Simulation summary

Crystal & Space group & Case & Theory & Remark & Result \\
\hline
Be₁₂Pd & No. 139 & r2SCAN structure & r2SCAN + Boltzmann transport with a constant mean free path & this method missed its lab check; the bands' parts of the mean Hall coefficient nearly cancel, so unequal scattering could change even its sign & apparent carrier density from the size of the mean Hall coefficient at 295 K 2.34 ×10²² cm⁻³; Hall mobility at 295 K per nm of mean free path 1.29 cm²/(V s) \\
Si dangling bond (backed by two Si and one O) with added H near the interface of HfO2/SiO2 on Si(001) (model 2) & - & 0.6 Å into the Si from interface 4, the lower (001) face of Si against SiO2 & HSE06 & one site in one model; a lower structure may be missing; this method missed its lab check & binding energy (positive if bound) relative to a free H atom (charge 0 before and after) 3.64 eV; binding energy (positive if bound) relative to a free H atom (Fermi level at the VBM of Si) 3.45 eV; binding energy (positive if bound) relative to a free H atom (Fermi level at mid-gap of Si) 3.64 eV; binding energy (positive if bound) relative to a free H atom (Fermi level at the CBM of Si) 3.64 eV \\
wurtzite gallium nitride & - & F_N–F_N pair, charge +2, C1 symmetry, local vibrational mode: the highest of 2, in a phonon gap & r2SCAN & - & share of the mode's kinetic energy (on the defect's F with the shorter distance to its nearest Ga) 0.59; share of the mode's kinetic energy (on a Ga 2.02 Å from the defect's F) 0.11; share of the mode's kinetic energy (on the defect's F with the longer distance to its nearest Ga) 0.08; share of the mode's kinetic energy (on a Ga 2.11 Å from the defect's F) 0.04; angle of the motion from the c axis (for the defect's F with the shorter distance to its nearest Ga) 71 degrees \\
reaction AlCpI* → AlI* + (Cp)* on Al-terminated Al3Ta(110) & - & - & harmonic transition-state theory on optB88-vdW//rev-vdW-DF2 & the same calculation in rev-vdW-DF2 missed its lab check on barriers; the surface itself rearranges & log10 of the backward rate constant in s⁻¹ (300 °C, per site at unit coverages) 10.1 \\
bare W(110) slab & - & reaction SiMe2(nOct)(NMe2) → SiMe2(nOct)* + NMe2* (SiMe2(nOct)(NMe2) = (dimethylamino)dimethyl(octyl)silane), 1.48 nm² cell, gas at 10 Pa & transition-state theory on r2SCAN+rVV10 & this method missed its lab check on sticking probabilities; a lower path may exist; crowded by its periodic images; with estimated vibrations & log10 of the net rate per site in s⁻¹, ignoring competing reactions (150 °C) 4.1; log10 of the net rate per site in s⁻¹, ignoring competing reactions (250 °C) 4.2; log10 of the net rate per site in s⁻¹, ignoring competing reactions (350 °C) 4.2; log10 of the net rate per site in s⁻¹, ignoring competing reactions (450 °C) 4.1 \\
Ne + Ta system (two neutral atoms in free space) & - & lowest electronic state found, head-on collision, by centre-of-mass energy & scalar-relativistic MP2 & not checked against measurements & distance of closest approach (at 1000 eV) 0.509 Å; distance of closest approach (at 3000 eV) 0.3487 Å \\
amorphous WO₃ slab with a surface OH density of 4.1 per nm², modeling the native oxide on tungsten & - & reaction [C2H3O2]* + Hf(NMe2)4 → NMe2* + [C2H3O2]Hf(NMe2)3 (Hf(NMe2)4 = tetrakis(dimethylamido)hafnium) at a full inhibitor layer of acetic acid (bound by AcOH + OH* → C2H3O2* + H2O; 3.4 per nm²), 1.46 nm² cell, gas at 10 Pa & transition-state theory on rev-vdW-DF2//r2SCAN+rVV10 & not checked against measurements; from a constrained structure, not a true saddle; may be too low, as electrons probably enter the slab's coarsely sampled conduction band; one patch of a glass that a learned potential made; with estimated vibrations & log10 of the net rate per site in s⁻¹, ignoring competing reactions (150 °C) -16.1; log10 of the net rate per site in s⁻¹, ignoring competing reactions (250 °C) -14.1; log10 of the net rate per site in s⁻¹, ignoring competing reactions (350 °C) -12.7 \\
rhombohedral perovskite lanthanum aluminate & - & V_Al, in its lowest form at each charge & r2SCAN & rough, as the host's stress is far from linear; not checked against measurements & lowest principal value of the elastic dipole (positive if it expands the crystal) (charge -3, Fermi level at the valence band top) 11.2 eV; middle principal value of the elastic dipole (positive if it expands the crystal) (charge -3, Fermi level at the valence band top) 11.2 eV; highest principal value of the elastic dipole (positive if it expands the crystal) (charge -3, Fermi level at the valence band top) 12.5 eV \\
Al substituting for Ti at the coherent interface of C54 TiSi2(001) with O-terminated α-quartz SiO2(0001) & - & one solute atom per 0.59 nm², matched at 1:1 surface cells, rotated by 0.1°, SiO2 strained by -2.9% and -3.4%, with a the shortest axis and c the longest & PBEsol & the same calculation in r2SCAN missed its lab check; an idealized interface, with no sites tried inside the SiO2; the fracture surfaces are metastable; the conductor would break within itself first; the bare oxygen-rich face may have a lower form & Rice-Wang change in the work of separation per solute atom (negative if embrittling) (solute on the TiSi2 fracture surface) -0.70 eV \\
Si0.5Ge0.5(100)-(2×1), with one H on each dimer atom, after replacing 1.6 H per nm² by I & - & 1.23 nm² cell & HSE06//r2SCAN+rVV10 & one random arrangement of the alloy; r2SCAN+rVV10 missed its lab check on level shifts & highest occupied level of the slab's upper half (relative to vacuum) -5.78 eV; lowest unoccupied level of the slab's upper half (relative to vacuum) -3.96 eV \\
gaseous SiCl(OMe)2 & - & name: chlorodimethoxosilicon & ωB97M-V without VV10//ωB97X-D3(BJ) & not checked against measurements & mean static electronic polarizability 11.3 Å³ \\
AlN(0001) fully covered by NH₂ and NH₃ in a 3:1 ratio, one per top Al site & - & reaction N-H* + MoO2(acac)2 → N-MoO2(acac)* + Hacac (MoO2(acac)2 = bis(acetylacetonato)dioxomolybdenum), 1.00 nm² cell, gas at 10 Pa & transition-state theory on optB88-vdW//r2SCAN+rVV10 & r2SCAN+rVV10 missed its lab check on sticking probabilities; a higher saddle may lie on the way; an unconfirmed saddle; an upper limit; from a constrained structure, not a true saddle; the polar slab has an unscreened field & log10 of the reaction probability per collision (250 °C) -14.5 \\